Computed values

When W3Ru4Ti [I4/mmm] is calculated with HISS, the elastic constant C33 is 514.6 GPa, the elastic constant C44 is 125.4 GPa, the Poisson's ratio (Hill average) is 0.305, the longitudinal speed of sound in a polycrystal is 6.003 km/s, the transverse speed of sound in a polycrystal is 3.181 km/s and the elastic Debye temperature is 433.8 K.

We ran r2SCAN on tetragonal RhAl$_{5}$ [P4/mmm, No. 123] and found that its elastic constant C33 is 148.5 GPa, its elastic constant C44 is 51.67 GPa, its Poisson's ratio (Hill average) is 0.312, its longitudinal speed of sound in a polycrystal is 6.439 km/s, its transverse speed of sound in a polycrystal is 3.365 km/s and its elastic Debye temperature is 452.6 K.

We ran PBEsol on tetragonal YTaGa [P4/nmm, No. 129] and found that its elastic constant C33 is 151.8 GPa, its elastic constant C44 is 51.27 GPa and its Poisson's ratio (Hill average) is 0.310.

We ran HSEsol on hexagonal BaRh$_{3}$Cu$_{2}$ [P6/mmm, No. 191] and found that its elastic constant C33 is 213.0 GPa, its elastic constant C44 is 63.00 GPa, its Poisson's ratio (Hill average) is 0.336, its longitudinal speed of sound in a polycrystal is 4.640 km/s, its transverse speed of sound in a polycrystal is 2.309 km/s and its elastic Debye temperature is 301.6 K.

We ran r2SCAN on tetragonal K$_{5}$AgO$_{2}$Se [P4/mmm, No. 123] and found that its elastic constant C33 is 64.09 GPa, its elastic constant C44 is 7.56 GPa, its Poisson's ratio (Hill average) is 0.304, its longitudinal speed of sound in a polycrystal is 3.957 km/s, its transverse speed of sound in a polycrystal is 2.100 km/s and its elastic Debye temperature is 229.1 K.

When tetragonal NbW$_{4}$Cr$_{5}$ [P4/mmm, No. 123] is calculated with r2SCAN, the elastic constant C33 is 507.0 GPa, the elastic constant C44 is 98.99 GPa, the Poisson's ratio (Hill average) is 0.304, the longitudinal speed of sound in a polycrystal is 5.851 km/s, the transverse speed of sound in a polycrystal is 3.103 km/s and the elastic Debye temperature is 430.0 K.

We ran PBEsol on hexagonal Mo$_{3}$InC$_{2}$ [P6$_{3}$/mmc, No. 194] and found that its elastic constant C33 is 352.6 GPa, its elastic constant C44 is 86.24 GPa, its Poisson's ratio (Hill average) is 0.309, its longitudinal speed of sound in a polycrystal is 6.182 km/s, its transverse speed of sound in a polycrystal is 3.248 km/s and its elastic Debye temperature is 460.4 K.

When tetragonal Zr$_{3}$MoCo$_{2}$Cu$_{2}$ [P4mm, No. 99] is calculated with PBEsol, the elastic constant C33 is 189.2 GPa, the elastic constant C44 is 63.32 GPa, the Poisson's ratio (Hill average) is 0.358, the longitudinal speed of sound in a polycrystal is 5.174 km/s, the transverse speed of sound in a polycrystal is 2.430 km/s and the elastic Debye temperature is 328.1 K.

We ran HSE06 on Lu2SiSe [R-3m] and found that its elastic constant C33 is 129.8 GPa, its elastic constant C44 is 60.12 GPa, its Poisson's ratio (Hill average) is 0.214, its longitudinal speed of sound in a polycrystal is 4.092 km/s, its transverse speed of sound in a polycrystal is 2.468 km/s and its elastic Debye temperature is 284.1 K.

When hexagonal RbYbSe$_{2}$ [P6$_{3}$/mmc, No. 194] (at the lattice parameters of KYbSe$_{2}$) is calculated with r2SCAN, the elastic constant C33 is 90.49 GPa, the elastic constant C44 is 34.46 GPa, the Poisson's ratio (Hill average) is 0.264, the longitudinal speed of sound in a polycrystal is 3.873 km/s, the transverse speed of sound in a polycrystal is 2.193 km/s and the elastic Debye temperature is 239.1 K.

When tetragonal YCo$_{2}$Al$_{2}$ [I4/mmm, No. 139] is calculated with PBEsol, the elastic constant C33 is 185.4 GPa, the elastic constant C44 is 39.79 GPa, the Poisson's ratio (Hill average) is 0.358, the longitudinal speed of sound in a polycrystal is 5.680 km/s, the transverse speed of sound in a polycrystal is 2.669 km/s and the elastic Debye temperature is 358.0 K.

We ran r2SCAN on tetragonal Hf$_{4}$Ru$_{5}$Zn [P4/mmm, No. 123] and found that its elastic constant C33 is 395.1 GPa, its elastic constant C44 is 83.65 GPa, its Poisson's ratio (Hill average) is 0.284, its longitudinal speed of sound in a polycrystal is 5.127 km/s, its transverse speed of sound in a polycrystal is 2.816 km/s and its elastic Debye temperature is 369.6 K.

We ran PBEsol on tetragonal V$_{3}$Ag$_{2}$ [I4/mmm, No. 139] (at the lattice parameters of Ti$_{3}$Ag$_{2}$) and found that its elastic constant C33 is 76.62 GPa, its elastic constant C44 is 39.58 GPa, its Poisson's ratio (Hill average) is 0.293, its longitudinal speed of sound in a polycrystal is 3.933 km/s, its transverse speed of sound in a polycrystal is 2.129 km/s and its elastic Debye temperature is 278.1 K.

We ran r2SCAN on trigonal Hf$_{3}$TaBi$_{2}$As$_{2}$ [P3m1, No. 156] and found that its elastic constant C33 is 183.9 GPa, its elastic constant C44 is 100.8 GPa, its Poisson's ratio (Hill average) is 0.290, its longitudinal speed of sound in a polycrystal is 4.001 km/s, its transverse speed of sound in a polycrystal is 2.177 km/s and its elastic Debye temperature is 258.4 K.

We ran PBEsol on trigonal Mg$_{2}$Y$_{3}$Sn [P$\bar{3}$m1, No. 164] (at the lattice parameters of Mg$_{2}$Y$_{3}$Al) and found that its elastic constant C33 is 135.1 GPa, its elastic constant C44 is 27.37 GPa, its Poisson's ratio (Hill average) is 0.284, its longitudinal speed of sound in a polycrystal is 4.582 km/s, its transverse speed of sound in a polycrystal is 2.518 km/s and its elastic Debye temperature is 285.8 K.

When Nb2TaAu2 [I4/mmm] is calculated with PBEsol, the elastic constant C33 is 303.7 GPa, the elastic constant C44 is 80.23 GPa, the Poisson's ratio (Hill average) is 0.341, the longitudinal speed of sound in a polycrystal is 4.514 km/s, the transverse speed of sound in a polycrystal is 2.219 km/s and the elastic Debye temperature is 287.1 K.